First-principles data

Calculations on the O_N substitution in the TiN(001)/amorphous HfO₂/TiN(001) sandwich containing 5.2 extra O per nm² (in the electrode's outer plane at interface 1, at a site bonded to 1 Hf + 5 Ti, 8.6×10¹³ per cm²) with LAK (remark: one site in one model) yield a QTAIM atomic charge of O of -1.41 e. With DFT-PBEsol, we obtain for O substituting for N in a stack of orthorhombic Hf₀.₅Zr₀.₅O₂ sandwiched between TiN(111) electrodes (3.5 Å inside the electrode from interface 1, at a site bonded to 6 Ti, 6.3×10¹³ per cm²) (remark: one site in one model) a QTAIM atomic charge of O of -1.39 e.